Computed values

According to optB88-vdW, Pd₂TeSe₃ (Pc) (ε_biax = -1.5% in the (001) plane) has an average DOS within approximately ±0.4 eV of the Fermi level of 0.566 states/eV per atom.
At the DFT (PBEsol) level, a 2D form of ZrTi₃S₈ shows a calculated lowest direct bandgap of 0.197 eV.
At the r2SCAN+D3(BJ)-ATM level, ZrPtS₄ (P2/m) (ε_biax = -1.6% in the (100) plane) shows an energy relative to the unstrained structure of 5.095 meV/atom and a mean in-plane normal stress in the tension-positive convention of -2.485 GPa.
According to DFT (PBE), AgFeOSe (R3m) has an average DOS within approximately ±0.2 eV of the Fermi level of 0.921 states/eV per atom, a mean carrier speed at the Fermi energy of 2.059 10⁵ m/s, a spin polarization near the Fermi level of -43.30 % and a largest local magnetic moment (spin contribution) of 3.246 Bohr magnetons.
At the WC level, PbMgSeTe (P3m1) (at a pressure of 3 GPa) (remark: doubtful) shows an electron effective mass m* of 0.38 m₀.
According to PBE+D3(BJ), NiSbTe4 (P2/m) (+0.8% uniaxial strain along [100]) has a maximum first-shell bond length around nickel of 2.648 Å.
At the MACE-MPA-0 (machine-learned potential) level, Pt₄S₅Se₃ (Cm) (remark: without LO-TO splitting) shows a top zone-centre optical mode of 325 1/cm.
According to DFT (PBEsol), GaAlBi2 (Pmc21) (remark: doubtful) has an average DOS within approximately ±0.2 eV of the Fermi level of 0.050 states/eV per atom.